Computed values

FeCo$_{2}$Ni$_{9}$ in P4/mmm, tetragonal, at p = 4 GPa by PBEsol -> electronic DOS in a window of about ±0.4 eV centered on the Fermi energy 1.234 states/eV per atom, spin polarization around the Fermi energy -68.61 %, highest spin moment of any atom 2.736 μ_B, MCA energy (positive for easy-axis anisotropy) -0.023 meV atom⁻¹, magnetocrystalline anisotropy energy density (positive for an easy axis) -0.356 MJ/m³, orbital part of the moment on the most strongly magnetic element 0.051 μ_B
Y$_{3}$InN$_{2}$ in P6$_{3}$/mmc, hexagonal, at p = 12 GPa by PBEsol -> electronic DOS in a window of about ±0.4 eV centered on the Fermi energy 0.418 states/eV per atom
Cu$_{4}$Ag$_{2}$Al$_{9}$ in C2/m, monoclinic by optB86b-vdW -> electronic DOS in a window of about ±0.4 eV centered on the Fermi energy 0.323 states/eV per atom
Ti4CdC3 in P63/mmc by PBEsol -> electronic DOS in a window of about ±0.4 eV centered on the Fermi energy 0.401 states/eV per atom
Ru$_{6}$Al$_{5}$Pb in Cmmm, orthorhombic by r2SCAN -> electronic DOS in a window of about ±0.4 eV centered on the Fermi energy 0.700 states/eV per atom
Ta7Pt6 in R-3m, -1% uniaxial strain along [11-20] by r2SCAN -> electronic DOS in a window of about ±0.4 eV centered on the Fermi energy 0.650 states/eV per atom, ΔE vs. the undeformed cell 2.255 meV atom⁻¹, axial stress under uniaxial loading (tensile positive) -4.367 GPa
IrCu$_{11}$ in P-62m, hexagonal, -1.5% biaxial strain parallel to (11-20) by PBEsol -> electronic DOS in a window of about ±0.4 eV centered on the Fermi energy 0.423 states/eV per atom, ΔE vs. the undeformed cell 4.321 meV atom⁻¹, average in-plane stress (tensile positive) -3.976 GPa
Hf4Pt4BiSb3 in Fmm2 by HSE06+D3(BJ) -> electronic DOS in a window of about ±0.4 eV centered on the Fermi energy 0.411 states/eV per atom
Lu$_{6}$P$_{2}$SbAs$_{3}$ in Cm, monoclinic by HSE06 -> electronic DOS in a window of about ±0.4 eV centered on the Fermi energy 0.094 states/eV per atom
NbPt4Se8Te2 in P3m1, at 1 GPa by HSE06+D3(BJ) -> electronic DOS in a window of about ±0.4 eV centered on the Fermi energy 0.266 states/eV per atom
TaSiC$_{2}$ in P3m1, trigonal by MS2 -> electronic DOS in a window of about ±0.4 eV centered on the Fermi energy 0.322 states/eV per atom
Ir$_{2}$Pt$_{2}$Ni$_{3}$Al$_{7}$ in P4/mmm, tetragonal by PBEsol -> electronic DOS in a window of about ±0.4 eV centered on the Fermi energy 0.333 states/eV per atom, shear modulus (VRH average) 79.66 GPa, aggregate Young's modulus Y (VRH) 211.2 GPa, elastic stiffness coefficient c$_{11}$ 297.7 GPa, elastic stiffness coefficient c$_{12}$ 136.7 GPa, elastic stiffness coefficient c$_{13}$ 178.4 GPa
In4Ga3P5As2 in R3m by PBEsol -> electronic DOS in a window of about ±0.4 eV centered on the Fermi energy 0.448 states/eV per atom
Y$_{6}$Ru$_{4}$ZnCd in P4/mmm, tetragonal, -1.5% axial strain in the [001] direction by PBEsol -> electronic DOS in a window of about ±0.4 eV centered on the Fermi energy 0.624 states/eV per atom, axial stress under uniaxial loading (tensile positive) -1.133 GPa
Ag$_{2}$GeSSe$_{2}$ in Cmc2$_{1}$, orthorhombic by PBEsol -> electronic DOS in a window of about ±0.4 eV centered on the Fermi energy 0.112 states/eV per atom
MnFeCo$_{2}$Ni$_{6}$ in P2$_{1}$/m, monoclinic by HSE06 -> electronic DOS in a window of about ±0.4 eV centered on the Fermi energy 0.324 states/eV per atom, spin polarization around the Fermi energy -35.08 %, highest spin moment of any atom 3.841 μ_B
Pt$_{5}$Ni in P4/mmm, tetragonal, non-spin-polarized by PBEsol -> electronic DOS in a window of about ±0.4 eV centered on the Fermi energy 1.592 states/eV per atom, total energy minus that of the run with ferromagnetic starting moments 7.99 meV per Ni atom
Ba$_{3}$Sc$_{2}$Cr$_{2}$As$_{2}$O$_{5}$ in I4/mmm, tetragonal, -2% biaxial strain parallel to (100) by PBEsol -> electronic DOS in a window of about ±0.4 eV centered on the Fermi energy 0.283 states/eV per atom, highest spin moment of any atom 2.573 μ_B, ΔE vs. the undeformed cell 6.083 meV atom⁻¹, average in-plane stress (tensile positive) -2.868 GPa
Sn$_{3}$CuAg$_{2}$ in R-3c, rhombohedral by MS2 -> electronic DOS in a window of about ±0.4 eV centered on the Fermi energy 0.368 states/eV per atom
Re$_{2}$Sn$_{2}$S$_{7}$Se in P3m1, trigonal by LDA -> electronic DOS in a window of about ±0.4 eV centered on the Fermi energy 0.568 states/eV per atom, spin polarization around the Fermi energy 10.44 %, highest spin moment of any atom 0.636 μ_B
MoReS2Te2 in Cm by rVV10 -> electronic DOS in a window of about ±0.4 eV centered on the Fermi energy 0.303 states/eV per atom, shear modulus (VRH average) 27.78 GPa, aggregate Young's modulus Y (VRH) 69.95 GPa, Poisson's ratio ν$_{H}$ in the Hill approximation 0.259
Au$_{8}$AgSi$_{2}$ in C2/m, monoclinic by OFR2 -> electronic DOS in a window of about ±0.4 eV centered on the Fermi energy 0.294 states/eV per atom
HfNb3Co8Al4 in Pm-3m by rMS-RPBEl -> electronic DOS in a window of about ±0.4 eV centered on the Fermi energy 0.311 states/eV per atom, spin polarization around the Fermi energy 95.81 %, highest spin moment of any atom 1.012 μ_B
YBa$_{2}$Ag$_{3}$O$_{6}$ in P4/mmm, tetragonal, at p = 12 GPa by optB88-vdW -> electronic DOS in a window of about ±0.4 eV centered on the Fermi energy 0.101 states/eV per atom
Ti$_{6}$Nb$_{3}$FeRu$_{2}$ in Cmmm, orthorhombic, -4.5% axial strain in the [100] direction by PBEsol -> electronic DOS in a window of about ±0.4 eV centered on the Fermi energy 0.842 states/eV per atom, ΔE vs. the undeformed cell 11.12 meV atom⁻¹, axial stress under uniaxial loading (tensile positive) -4.889 GPa
TiCoRhSi in Cmmm, orthorhombic by PBEsol -> electronic DOS in a window of about ±0.4 eV centered on the Fermi energy 0.654 states/eV per atom
Au$_{3}$GaSbBi in P2$_{1}$/m, monoclinic by rMS-RPBEl -> electronic DOS in a window of about ±0.4 eV centered on the Fermi energy 0.362 states/eV per atom
V$_{4}$CoNi$_{3}$Si$_{4}$ in Pmm2, orthorhombic by PBEsol -> electronic DOS in a window of about ±0.4 eV centered on the Fermi energy 0.665 states/eV per atom
NbPdSi in Pnma, orthorhombic, -1.2% biaxial strain parallel to (010) by HSE06 (remark: doubtful: the average over energy may be far from the value at the Fermi level itself, and can even change the other way) -> electronic DOS in a window of about ±0.4 eV centered on the Fermi energy 0.416 states/eV per atom
MgAgCd$_{2}$Te$_{4}$ in Ama2, orthorhombic, lattice fixed to that of MgAgZn$_{2}$Te$_{4}$ by r2SCAN+SOC -> electronic DOS in a window of about ±0.4 eV centered on the Fermi energy 0.377 states/eV per atom
Ru$_{4}$Cu$_{2}$NiAl$_{7}$ in C2/m, monoclinic by HISS -> electronic DOS in a window of about ±0.4 eV centered on the Fermi energy 0.222 states/eV per atom
Hf$_{4}$ZrS$_{9}$Te in P3m1, trigonal by r2SCAN+D3(BJ) -> electronic DOS in a window of about ±0.4 eV centered on the Fermi energy 0.173 states/eV per atom